r²SCAN predicts that a Ga atom (bonded to 4 O; 3.74 Å from the defect) at an O vacancy holding two H (charge 0; as two H on metals; the missing O was bonded to 2 In and 2 Ga; nearest metals Ga at 1.8 Å, In at 2.1 Å, Ga at 2.4 Å, In at 2.5 Å and In at 3.6 Å) in a-InGaZnO4 obtained at a quenching rate of 270 K ps⁻¹ (remark: not checked against measurements; a learned potential made the glass; with the core hole its sign may differ) has a Ga 1s binding energy shift without final-state effects, relative to the Ga average in the defect-free film of 0.10 eV and a defect-induced initial-state shift in the Ga 1s binding energy of the same atom of -0.20 eV.

r²SCAN gives a Ga atom (bonded to 4 O; 3.26 Å from the defect) at interstitial H (charge +1; as a hydroxyl; nearest metals Ga at 2.5 Å, In at 2.6 Å, Zn at 2.7 Å, Ga at 2.9 Å and Ga at 3.3 Å) in amorphous indium gallium zinc oxide with an atomic ratio of In:Ga:Zn = 1:3:2 (remark: not checked against measurements; a learned potential made the glass; without the cell's charged background, about 0.2 eV higher per unit of positive charge; with the core hole its sign may differ) a Ga 1s binding energy shift without final-state effects, relative to the Ga average in the defect-free film of -0.15 eV and a defect-induced initial-state shift in the Ga 1s binding energy of the same atom of 0.10 eV.

r²SCAN predicts that a Ga atom (bonded to 4 O; 3.62 Å from the defect) at an O vacancy (charge +2; the missing O was bonded to 2 Ga and 2 Zn; nearest metals Ga at 2.1 Å, Zn at 2.4 Å, Zn at 2.8 Å, Ga at 3.0 Å and Zn at 3.4 Å) in amorphous Ga-Zn oxide (Ga:Zn = 1:2) (remark: not checked against measurements; a learned potential made the glass; includes a lasting rearrangement of the glass; without the cell's charged background, about 0.2 eV higher per unit of positive charge; with the core hole its sign may differ) has a Ga 1s binding energy shift without final-state effects, relative to the Ga average in the defect-free film of 0.21 eV and a defect-induced initial-state shift in the Ga 1s binding energy of the same atom of 0.15 eV.

r²SCAN predicts that a Ga atom (bonded to 5 O; 3.93 Å from the defect) at interstitial H (charge -1; as a hydroxyl; nearest metals Ga at 2.4 Å, In at 2.6 Å, In at 2.7 Å, Ga at 2.8 Å and Ga at 2.9 Å) in amorphous indium gallium oxide with an atomic In:Ga ratio of 1:1 (remark: not checked against measurements; a learned potential made the glass; the structure isn't a minimum in HSE06; metals trap two of the electrons, and in HSE06 such forms are almost never as stable as charge +1; includes a lasting rearrangement of the glass; without the cell's charged background, about 0.2 eV higher per unit of positive charge; with the core hole its sign may differ) has a Ga 1s binding energy shift without final-state effects, relative to the Ga average in the defect-free film of -0.62 eV and a defect-induced initial-state shift in the Ga 1s binding energy of the same atom of 0.06 eV.

r²SCAN gives a Ga atom (bonded to 5 O; to 4 O without the defect; 3.87 Å from the defect) at interstitial H (charge -1; as a hydroxyl; nearest metals In at 2.5 Å, In at 2.6 Å, In at 2.7 Å, Zn at 2.8 Å and In at 2.8 Å) in amorphous indium gallium zinc oxide with an atomic ratio of In:Ga:Zn = 3:1:1 (remark: not checked against measurements; a learned potential made the glass; metals trap two of the electrons, and in HSE06 such forms are almost never as stable as charge +1; includes a lasting rearrangement of the glass; without the cell's charged background, about 0.2 eV higher per unit of positive charge; with the core hole its sign may differ) a Ga 1s binding energy shift without final-state effects, relative to the Ga average in the defect-free film of -0.09 eV and a defect-induced initial-state shift in the Ga 1s binding energy of the same atom of -0.21 eV.

r²SCAN gives a Ga atom (bonded to 5 O; 2.96 Å from the defect) at interstitial H (charge -1; as H on metal; nearest metals Ga at 1.6 Å, Ga at 2.4 Å, Ga at 2.6 Å, Ga at 2.9 Å and Ga at 2.9 Å) in amorphous Ga2O3 (remark: not checked against measurements; a learned potential made the glass; the structure isn't a minimum in HSE06; usually not the lowest form at this charge; without the cell's charged background, about 0.2 eV higher per unit of positive charge; with the core hole its sign may differ) a Ga 1s binding energy shift without final-state effects, relative to the Ga average in the defect-free film of -0.16 eV and a defect-induced initial-state shift in the Ga 1s binding energy of the same atom of -0.06 eV.

r²SCAN predicts that a Ga atom (bonded to 5 O; to 4 O without the defect; 2.42 Å from the defect) at interstitial H (charge -1; as a hydroxyl; nearest metals Zn at 2.4 Å, Ga at 2.4 Å, Zn at 2.6 Å, Ga at 2.9 Å and Zn at 3.2 Å) in amorphous indium gallium zinc oxide with an atomic ratio of In:Ga:Zn = 1:3:6 (remark: not checked against measurements; a learned potential made the glass; it may ionize in a larger cell; metals trap two of the electrons, and in HSE06 such forms are almost never as stable as charge +1; without the cell's charged background, about 0.2 eV higher per unit of positive charge; with the core hole its sign may differ) has a Ga 1s binding energy shift without final-state effects, relative to the Ga average in the defect-free film of -0.44 eV and a defect-induced initial-state shift in the Ga 1s binding energy of the same atom of -0.33 eV.

r²SCAN gives a Ga atom (with a share of the trapped electrons; neighbours O at 1.85, 1.94 and 2.01 Å; nearest metal Ga at 2.64 Å; 1.59 Å from the defect) at an O vacancy (charge 0; the missing O was bonded to 1 In and 2 Ga; nearest metals Ga at 1.6 Å, Ga at 1.6 Å, In at 2.1 Å, Zn at 3.2 Å and In at 3.2 Å) in amorphous In-Ga-Zn oxide (In:Ga:Zn = 2:1:1) (remark: not checked against measurements; a learned potential made the glass; with the core hole its sign may differ) a Ga 1s binding energy shift without final-state effects, relative to the Ga average in the defect-free film of 0.34 eV and a defect-induced initial-state shift in the Ga 1s binding energy of the same atom of 0.13 eV.

r²SCAN predicts that a Ga atom (bonded to 4 O; 2.63 Å from the defect) at an O vacancy holding two H (charge 0; as two H on metals; the missing O was bonded to 1 In and 2 Ga; nearest metals Ga at 1.9 Å, In at 2.4 Å, In at 3.1 Å, Ga at 3.3 Å and Ga at 3.4 Å) in amorphous indium gallium oxide with an atomic In:Ga ratio of 1:2 (remark: not checked against measurements; a learned potential made the glass; includes a lasting rearrangement of the glass; with the core hole its sign may differ) has a Ga 1s binding energy shift without final-state effects, relative to the Ga average in the defect-free film of 0.15 eV and a defect-induced initial-state shift in the Ga 1s binding energy of the same atom of -0.12 eV.

r²SCAN predicts that a Ga atom (bonded to 4 O; 3.89 Å from the defect) at an O vacancy holding one H (charge +1; as H on metal; the missing O was bonded to 2 In and 2 Zn; nearest metals Zn at 2.0 Å, In at 2.2 Å, Zn at 2.2 Å, In at 2.3 Å and Ga at 3.7 Å) in amorphous indium gallium zinc oxide with an atomic ratio of In:Ga:Zn = 5:1:6 (remark: not checked against measurements; a learned potential made the glass; without the cell's charged background, about 0.2 eV higher per unit of positive charge; with the core hole its sign may differ) has a Ga 1s binding energy shift without final-state effects, relative to the Ga average in the defect-free film of -0.12 eV and a defect-induced initial-state shift in the Ga 1s binding energy of the same atom of 0.04 eV.